First-principles data

Compound; Symmetry; Functional; Result
SrRh6SiP3; P-6m2, hexagonal; r2SCAN; "unscreened plasma energy of free electrons 3.25 eV; least unscreened plasma energy over polarisations 3.16 eV; lowest plasmon 18.58 eV; sunlight absorbed by an opaque piece 47 %; daylight through a 10 nm film 22 %; width of hyperbolic range 0.00 eV"
HfCu2P2; P-3m1, trigonal; r2SCAN; "unscreened plasma energy of free electrons 2.59 eV; least unscreened plasma energy over polarisations 2.43 eV; lowest plasmon 7.97 eV; sunlight absorbed by an opaque piece 53 %; daylight through a 10 nm film 29 %; width of hyperbolic range 0.00 eV"
Ca4Cu3In; Pmm2, orthorhombic; r2SCAN; "unscreened plasma energy of free electrons 3.94 eV; least unscreened plasma energy over polarisations 3.06 eV; lowest plasmon 10.45 eV; plasmonic quality −ε1/ε2 at 633 nm 1.2; sunlight absorbed by an opaque piece 30 %; daylight through a 10 nm film 46 %"
Hf4N3; C2/m, monoclinic; r2SCAN; "unscreened plasma energy of free electrons 3.91 eV; least unscreened plasma energy over polarisations 3.47 eV; lowest plasmon 17.69 eV; sunlight absorbed by an opaque piece 51 %; daylight through a 10 nm film 32 %; width of hyperbolic range 0.00 eV"
AgAu12Al6; R-3, rhombohedral; r2SCAN; "unscreened plasma energy of free electrons 4.72 eV; least unscreened plasma energy over polarisations 4.64 eV; plasmonic quality −ε1/ε2 at 633 nm 0.83; sunlight absorbed by an opaque piece 26 %; daylight through a 10 nm film 24 %; width of hyperbolic range 0.00 eV"
Pd5Ga; C2/m, monoclinic; r2SCAN; "unscreened plasma energy of free electrons 5.07 eV; least unscreened plasma energy over polarisations 4.44 eV; plasmonic quality −ε1/ε2 at 633 nm 0.50; sunlight absorbed by an opaque piece 33 %; daylight through a 10 nm film 25 %; width of hyperbolic range 0.00 eV"
TaRhP; Pnma, orthorhombic; r2SCAN; "unscreened plasma energy of free electrons 3.20 eV; least unscreened plasma energy over polarisations 3.07 eV; sunlight absorbed by an opaque piece 48 %; daylight through a 10 nm film 20 %; mean interband ε2 from 800 to 2500 nm 25"
NbVMo; I4mm, tetragonal; r2SCAN; "unscreened plasma energy of free electrons 6.46 eV; least unscreened plasma energy over polarisations 5.40 eV; lowest plasmon 11.26 eV; plasmonic quality −ε1/ε2 at 633 nm 0.12; sunlight absorbed by an opaque piece 32 %; daylight through a 10 nm film 14 %"